Calculated properties

[PBEsol+D3(BJ)] Mg4TeSeS10 [P-1]: N(E) within ~0.4 eV of EF = 0.277 states/eV per atom
[DFT-r2SCAN] Ag3TeSe4 [C2/m, no. 12]: N(E) within ~0.4 eV of EF = 0.425 states/eV per atom, ΔE relative to the C2/m ordered structure (42% unlike pairs) = 0.004 meV/atom
[HSE06+D3(BJ)] C10H6Br2AgI4N2 [P-1, no. 2], under 1 GPa (remark: doubtful: the average over energy may be far from the value at the Fermi level itself, and can even change the other way): N(E) within ~0.4 eV of EF = 0.113 states/eV per atom
[TASK] Al2CdZnCu4Te8 [Amm2, no. 38], under biaxial strain of +1% in the (001) plane: N(E) within ~0.4 eV of EF = 0.498 states/eV per atom
[BEEF-vdW] GaAlAg4Y6 [C2/m, no. 12], under biaxial strain of +2.4% in the (010) plane: N(E) within ~0.4 eV of EF = 0.914 states/eV per atom
[DFT-PBEsol] Pt2PdRh21 [Immm, no. 71]: N(E) within ~0.4 eV of EF = 1.446 states/eV per atom
[DFT-r2SCAN] Sr4MgZn3Ge4 [Pmm2]: N(E) within ~0.4 eV of EF = 0.203 states/eV per atom, total-energy difference E − E(ordered Imm2) = 0.788 meV/atom
[r2SCAN-L] In7Ag2LaCa2 [R-3m, no. 166]: N(E) within ~0.4 eV of EF = 0.437 states/eV per atom
[mBEEF] PtPdV [Pmmm, no. 47]: N(E) within ~0.4 eV of EF = 0.726 states/eV per atom
[DFT-r2SCAN] Pd5Pt6Si [Cmmm, no. 65]: N(E) within ~0.4 eV of EF = 1.040 states/eV per atom
[DFT-r2SCAN] Ni3Cu6Sn2Bi [P3m1]: N(E) within ~0.4 eV of EF = 0.386 states/eV per atom
[DFT-PBEsol] CoMo11 [Immm]: N(E) within ~0.4 eV of EF = 0.835 states/eV per atom, spin polarization near EF = -5.91 %, maximum atom-resolved spin moment = 1.308 μ_B
[GFN1-xTB (tight binding)] W3VSe8 [Pmm2, no. 25]: N(E) within ~0.4 eV of EF = 0.420 states/eV per atom
[DFT-HSE06] Ni6CrTi [Pmm2, no. 25]: N(E) within ~0.4 eV of EF = 0.309 states/eV per atom, spin polarization near EF = -2.92 %, maximum atom-resolved spin moment = 3.146 μ_B
[optB88-vdW] Mn3CrTe8 [R-3m, no. 166]: N(E) within ~0.4 eV of EF = 0.507 states/eV per atom, spin polarization near EF = 12.82 %, maximum atom-resolved spin moment = 3.059 μ_B
[DFT-PBEsol] Ag2Pt9Cr [P4/mmm, no. 123], moments aligned ferromagnetically: N(E) within ~0.4 eV of EF = 1.044 states/eV per atom, spin polarization near EF = 17.27 %, maximum atom-resolved spin moment = 2.389 μ_B
[DFT-PBEsol] Pb2Zr2S7Se [Cm, no. 8], under 4 GPa: N(E) within ~0.4 eV of EF = 0.273 states/eV per atom
[HLE17] Y5ScSb6 [C2/m], +1.5% biaxial strain in the (001) plane, other dimensions held: N(E) within ~0.4 eV of EF = 0.124 states/eV per atom
[DFT-r2SCAN] Ga5Pd [I4/mcm, no. 140], sheared by +4.5% between the [110] and [001] axes: N(E) within ~0.4 eV of EF = 0.241 states/eV per atom, E_strain = 3.773 meV/atom, shear stress = 1.508 GPa
[DFT-PBEsol] In8Cu2AuAg [I4/mmm, no. 139]: N(E) within ~0.4 eV of EF = 0.350 states/eV per atom
[DFT-PBEsol] Ir10TiTa [Pmmm, no. 47], under biaxial strain of -2% in the (001) plane: N(E) within ~0.4 eV of EF = 0.733 states/eV per atom, E_strain = 23.67 meV/atom, ⟨σ∥⟩ (tension positive) = -13.37 GPa
[mBEEF] Co8InSiAl6 [Fmmm, no. 69], moments aligned ferromagnetically: N(E) within ~0.4 eV of EF = 0.409 states/eV per atom, spin polarization near EF = 44.56 %, maximum atom-resolved spin moment = 0.627 μ_B
[SCAN+rVV10] V2Se3Te [P-6m2]: N(E) within ~0.4 eV of EF = 0.306 states/eV per atom, spin polarization near EF = 11.06 %, maximum atom-resolved spin moment = 1.212 μ_B
[DFT-PBEsol] Y7LuC3N [R3m]: N(E) within ~0.4 eV of EF = 0.794 states/eV per atom